DFT results

crystal & system & functional & remark & reaction energy (from the free gas and the empty glass, negative if favourable) [eV] \\
\hline
borophosphosilicate glass with three B and two P to 14 Si (modelled as Si28B6P4O75) & reaction B-O + H2 → B-H + H-O of one molecule with one B-O bond, at one 1.35 Å bond picked as typical, with the attacked B bonded to 3 O, and the leaving O to 1 B and 1 Si at an angle of 142° to the bond & rev-vdW-DF2 on r2SCAN+rVV10 geometries & the same calculation in r2SCAN+rVV10 missed its lab check on reaction energies; the glass is a bond-switching model & 0.90 \\